First-principles data

According to HSE, Be2Si2SbAs3 (Pc) has a calculated smallest direct gap of 1.47 eV and a calculated band-gap energy (incl. SOC) of 1.09 eV.
At the r²SCAN level, lanthanum orthotellurate (P2$_1$, no. 4) shows a modulus of elasticity in shear of 36 GPa and a Young modulus of 94 GPa.
At the r²SCAN level, AsCo$_4$P$_3$ (P2$_1$/m, no. 11) shows a density of 7.10 g/cm³, an E$_{compound}$ − E$_{competing}$ phases of 40 meV/atom, a cohesive energy per atom of 4.41 eV/atom and a density of states at the Fermi energy of 0.32 per eV per atom.
According to r²SCAN, BeGe$_{35}$Ti$_{35}$V (P1, no. 1) has a ΔH$_f$ of -0.61 eV/atom.
At the r2SCAN+rVV10 level, NiAs-type aluminum arsenide shows a total magnetic moment per atom of 0.00 μB per atom.
At the r2SCAN+rVV10 level, Ba$_3$Se$_2$SrTe$_2$ (R$\bar{3}$m, no. 166) shows a ΔH$_f$ of -2.22 eV/atom.
According to r²SCAN, a (011)-oriented surface of Li$_{10}$Mg$_3$N$_{10}$Zn$_7$ (C222, no. 21) has a surface energy γ of 1.29 J m-2.
At the r²SCAN level, AuPt$_3$S$_4$ (Cmmm, no. 65) shows a density of 9.68 g/cm³, an E$_{compound}$ − E$_{competing}$ phases of 49 meV/atom, a cohesive energy per atom of 4.43 eV/atom and a density of states at the Fermi energy of 0.28 per eV per atom.
According to PBEsol, at the ground state's structure, Ba$_2$H$_3$LuO$_2$ (Cccm, no. 66) has an estimated energy separation from the Ce³⁺ 5d state to the conduction band minimum of 0.73 eV.
According to HSE, HoTaO4 (C2/c) has a density of 9.39 g/cm³ and an E$_{compound}$ − E$_{competing}$ phases of 6 meV/atom.
According to G0W0 from r2SCAN, Bi2Sc3SbO12 (P2/c) has a calculated G0W0 band gap of 3.19 eV.
According to r2SCAN+rVV10, CsHgSe$_3$Tb (Cmcm, no. 63) (remark: 4f levels left out) has a calculated E$_{gap}$ of 1.81 eV.
According to r²SCAN, a (311)-oriented surface of Al$_2$MgRu (Fm$\bar{3}$m, no. 225) has a work function of 3.92 eV.
According to the study of adsorption in HSE06+D4 (starting from r2SCAN's structures), a (100)-oriented surface of scandium(III) sulfide (Fddd, no. 70) has an E$_{ads}$ of CO (HSE06+D4) of -0.58 eV.
At the r2SCAN+rVV10 level, the (112) surface of Cu3Au2 (I4/mmm) shows a work function of 4.80 eV.
According to r²SCAN, cubic cesium titanium iodide has a ΔH$_f$ of -1.33 eV/atom.
According to r²SCAN, the (001) surface of La4Au3Ge (Pmm2) (remark: on the first side of (001), nearest to Au and La) has a r²SCAN barrier height ΔE‡ for dissociating adsorbed NH$_3$ of 0.67 eV, a r²SCAN co-adsorption energy of adjacent NH$_3$ fragments of -1.34 eV and a r2SCAN TS energy for NH$_3$ dissociation relative to the gas-phase molecule and clean surface of -0.07 eV.
According to optB88-vdW, bismuth telluride (P$\bar{3}$c1, no. 165) has a density of 7.11 g/cm³. Measurements on Bi2Te3 (tetradymite, R-3m) find a density of 7.7 g/cm³.
At the r²SCAN level, PmSmF6 (P321) (remark: 4f levels left out) shows a calculated E$_{gap}$ of 8.58 eV.
According to r2SCAN+U, MnO$_6$SbSr$_2$ (I4/m, no. 87) has a highest magnetic moment on any atom of 3.34 μB, a μ$_{0M}$ of 0.37 T and an energy gain of the FM state over the most stable alternative spin configuration of 8 meV per magnetic atom.
According to r²SCAN, the (210) surface of ZnTiN2 (Pna21) has a surface energy γ of 1.81 J m-2.
At the GGA-PBEsol level, O at an interstitial site (O$_{\mathrm{i}}$) in BSb$_3$Ti$_5$ (P6$_3$/mcm, no. 193) shows an O binding energy (one added atom) of 1.80 eV, a volume change on inserting one O atom of 11.9 Å3 and an O-induced change in net cell magnetic moment (one atom added) of 0.00 μB.
At the r²SCAN level, a (100)-oriented surface of BPSi$_2$ (I$\bar{4}$2d, no. 122) shows a surface energy γ of 1.73 J m-2.
At the r²SCAN level, GeSi$_4$Th$_2$Y (Amm2, no. 38) shows an incompressibility of 91 GPa.